Calculated properties

r2SCAN meta-GGA predicts that orthorhombic Zn₃Cs₂Te₄(123) surface in Ibam has an E_surf of 0.21 J/m².
r2SCAN meta-GGA predicts that rhombohedral ScYLi₂C₂ in R3m has a net magnetic moment μ of 0.00 μB per atom.
r2SCAN meta-GGA gives hexagonal Ti₅Sb₃ in P6₃/mcm a shear modulus of elasticity of 26 GPa and a Young's modulus of 72 GPa.
r2SCAN+rVV10 predicts that cubic InPbBa₂O₆ in Fm3̄m has a B0 of 117 GPa.
r2SCAN+rVV10 predicts that tetragonal Be₂Si₂C₃ in I4̄m2 has a calculated minimum direct band gap of 1.86 eV.
r2SCAN meta-GGA gives tetragonal BeTaB in I4̄m2 a B0 of 254 GPa.
a fit to the RPA's screening (on r2SCAN's bands) gives rhombohedral Ti₃AlSi₃O₁₂N in R3 a screening wavenumber of 1.43 Å⁻¹.
AMSET (on r2SCAN's bands) predicts that cubic Bi₁₂GeO₂₀ in I23 (wavelength: 248, thickness: 2000, diameter: 50, bias: 3, gap: HSE06, bands: semilocal) has an electron mobility in the photodiode of 13.7 cm² V⁻¹ s⁻¹ and a μp in the photodiode of 7.0 cm² V⁻¹ s⁻¹.
r2SCAN meta-GGA predicts that tetragonal InAuGeTe₄ in I4̄ has an E_form of -0.21 eV atom⁻¹.
HSE06 hybrid DFT gives ZnGaON in R3m a HSE06 Fermi surface complexity factor for electrons of 1, a minimum eigenvalue of the electron effective mass tensor at the HSE06 level of 0.21 m_0, a HSE06 electron effective mass along the heaviest direction of 0.23 m_0, an assured n-type complexity factor calculated with the HSE06 hybrid functional of 1, an assured HSE06 electron DOS effective mass of 0.22 m_0 and a minimum vertical separation between the two lowest conduction bands near the CBM (HSE06, up to 5 eV) of 4.05 eV.
r2SCAN+D4 predicts that tetragonal lithium iodide (LiI) in I4/mmm has a frequency of the lowest-lying optic mode at the zone centre of 12 cm⁻¹, a max. Gamma-point phonon frequency (incl. LO/TO splitting) of 414 cm⁻¹ and a lowest principal static relative permittivity of 10.38.
r2SCAN meta-GGA predicts that trigonal Co₂VTiCaSb₃ in P3m1 has a volume of 19.9 Å³ per atom.
r2SCAN meta-GGA predicts that rhombohedral Th₄Ca₂P₅ in R3̄m has an E_form of -1.55 eV atom⁻¹.
r2SCAN meta-GGA predicts that tetragonal NiFe₂(101) surface in I4/mmm has an E_vac − EF of 3.98 eV.
r2SCAN meta-GGA predicts that tetragonal SnAl₂Se(110) surface in I4̄2d has a VBM depth below vacuum of 4.88 eV.
GGA-PBEsol predicts that LiCuSb in F-43m has a B0 of 67 GPa.
r2SCAN meta-GGA gives monoclinic MoPbCaSrO₆ in Pc a calculated bandgap of 2.44 eV.
r2SCAN meta-GGA gives rhombohedral TiMgSc₂B₄N₂ in R3m a theoretical density of 3.88 g/cm³, a decomposition energy (negative if stable) of 139 meV/atom, an E_coh per atom of 6.02 eV atom⁻¹ and a DOS at EF of 0.24 per eV per atom.
r2SCAN meta-GGA gives orthorhombic perovskite strontium plumbate a static relative permittivity of 21.3.
r2SCAN meta-GGA predicts that orthorhombic Sn₂YLaO₇ in Imma has a shear modulus of elasticity of 93 GPa and a Young's modulus of 238 GPa.
r2SCAN meta-GGA predicts that ScMn3Co8Si4 in Pm-3m has a shear modulus of elasticity of 121 GPa and a Young's modulus of 307 GPa.
an index that was given by hand gives tetragonal La₂BaSe₂F₄ in I4/mmm (gap: HSE06, wavelength: 193, period: 100, width: 30, height: 150) (remark: with an index that was given by hand) a WGP transmittance at 193 nm of 28 %, a n (film, λ = 193 nm) of 2.21 and a k (film, λ = 193 nm) of 1.17.
PET-MAD, by classical dynamics gives orthorhombic Sn₂OIF in Cccm (temperature: 400) a mean CLTE, 300 K to 400 K (MD, universal potential) of 41.1 ×10⁻⁶ K⁻¹.
r2SCAN with the coupling to phonons gives cubic Cu₃MgH in Pm3̄m (spin-orbit: if heavy) a Sommerfeld coefficient γ (r2SCAN, SOC-corrected where applicable) of 6.96 mJ/(mol K²).